Simulation summary

crystal & space group & case & theory & result & experimental value \\
\hline
Cs4SCl2 & Cmmm & - & r²SCAN+rVV10 & mass per unit volume 3.13 g cm⁻³; energy relative to competing phases 104 meV atom⁻¹; E_coh per atom 3.04 eV/atom & - \\
AgGaSi2AsP3 & P1 & temperature: 300, grain: 50 & Boltzmann equation in PET-MAD, on a structure that the potential relaxed and DFT didn't & MLIP-BTE ⟨κ_lat⟩ at 300 K 8.29 W/(m K); average lattice thermal conductivity without isotope scattering at 300 K from the Boltzmann transport equation with a machine-learned interatomic potential 8.38 W/(m K); average phonon linewidth as a percentage of frequency at 300 K from a BTE calculation with a machine learning potential (MLP) 0.97 %; fractional contribution of the wave-like channel to κph at T = 300 K from the BTE using a machine-learning potential (MLP) 0.82 %; fraction of the scattering of heat-carrying phonons arising from four-phonon (4ph) processes at 300 K in a Boltzmann transport calculation with a machine learning interatomic potential (MLIP) 7.2 %; Λ at κ_cum/κL = 0.5 (MLP-based phonon BTE, 300 K) 153.6 nm & - \\
NaAgTiSe3 & P-31m & - & r²SCAN+rVV10 & calculated Eg 0.69 eV & - \\
AcHO & P4/nmm & - & DFT-HSE06 & calculated Eg (direct) 4.32 eV & - \\
LiLa2Mg16 & R3m & - & r²SCAN with the coupling to phonons & Sommerfeld constant γ from r2SCAN 33.06 mJ/(mol K²) & - \\
YGeTe4 & P4/nmm & - & DFT-r2SCAN & intraband plasma frequency for a-axis polarisation 5.84 eV; ωp,b 5.84 eV; plasma frequency ωp along c 0.38 eV; r2SCAN plasma frequency spread Δωp (max − min) 5.46 eV & - \\
CuBe7B2 & P4mm & - & DFT-r2SCAN & shear modulus 145 GPa; E 328 GPa & - \\
Ta2Os3IrZn2 & Pn-3m & - & DFT-r2SCAN & net magnetic moment μ 0.00 Bohr magnetons per atom & - \\
scandium pyrosilicate (Sc2Si2O7) & P43212 & (101) surface plane & r²SCAN+rVV10 & specific surface energy 1.43 J/m² & - \\
LiAl(CN2)2 & I-42d & - & B3LYP & calculated Eg 6.10 eV & - \\
ordered Hf0.5Zr0.5As & R-3m & - & DFT-r2SCAN & net magnetic moment μ 0.00 Bohr magnetons per atom & - \\
LiSbO2 & P21/c & gap: G0W0 & derived from HSE06, and from the Bethe-Salpeter equation (on r²SCAN's bands, from G0W0's gap), with any spin-orbit correction & first bright exciton energy with spin-orbit correction 4.44 eV & - \\
Ga4Ge2As4H5BrCl4 & P3m1 & - & DFT-HSE06 & calculated Eg 1.37 eV & - \\
carborundum (SiC) & P6cc & - & DFT-HSE06 & calculated Eg 3.53 eV & SiC (4H, P63mc): band gap 3.26 eV (indirect) \\
(101) marcasite iron ditelluride surface & Pnnm & spin-paired calculation & DFT-r2SCAN & specific surface energy 0.66 J/m² & - \\
Ba2Ir2Ge & Immm & - & DFT-r2SCAN & E_form -0.36 eV/atom & - \\
LiGa2AsS2 & I-4m2 & - & DFT-r2SCAN & shear modulus 30 GPa; E 77 GPa & - \\
KBa3VAs4 & P-43n & - & DFT-r2SCAN & net magnetic moment μ 0.00 Bohr magnetons per atom & - \\
ThCoGe3 & I4mm & - & phonons alone in r²SCAN, at 300 K & electronic mean free path ℓ at T = 300 K calculated with r²SCAN 9.0 nm & - \\
Zn2Pt2GeO8 & C2/m & - & DFT-r2SCAN & bulk modulus K 144 GPa & - \\
(331) ordered Mg0.25Cd0.75Se surface & P-43m & - & DFT-r2SCAN & specific surface energy 0.53 J/m² & - \\
CuScTe2 & I-42d & - & HSE06+D3 & εs 9.6 & - \\
Pt5Hf4SnS20 & P2/m & - & G0W0 with spin-orbit coupling & calculated Eg 1.52 eV & - \\
HgMo6S8 & R-3 & - & r²SCAN with the coupling to phonons & Sommerfeld constant γ from r2SCAN 52.70 mJ/(mol K²) & - \\
barium ditelluride (BaTe2) & I4/mmm & temperature: 600, bands: hse06, doping: 20 & r²SCAN's bands fitted to HSE06's (with spin-orbit coupling) & bandgap of the input band structure (HSE06 with spin-orbit coupling, negative if the bands overlap) 0.94 eV & - \\
LaTa3O9 & Pnma & - & DFT-r2SCAN & shear modulus 104 GPa; E 263 GPa & - \\
SrY5P2S4 & P-3m1 & wavelength: 633, thickness: 10 & PBEsol, from the optical spectrum & Drude plasma frequency 4.28 eV & - \\
PtAl2V2Te7 & P-3m1 & - & r²SCAN+rVV10 & E_form -0.50 eV/atom & - \\
Mg2OsAg & Fm-3m & - & DFT-r2SCAN & mass per unit volume 8.99 g cm⁻³; energy relative to competing phases 366 meV atom⁻¹; E_coh per atom 3.39 eV/atom; density of states at the Fermi level 0.49 per eV per atom & - \\
Ti2Sn3O10 & Pca21 & - & DFT-r2SCAN & volume 11.4 Å³ per atom & - \\
Cs2HgSnTe4 & I-42m & - & DD-RSH-CAM with spin-orbit coupling & calculated Eg 1.58 eV & - \\
Li3LuAt6 & C2 & - & r²SCAN+rVV10 & E_form -1.16 eV/atom & - \\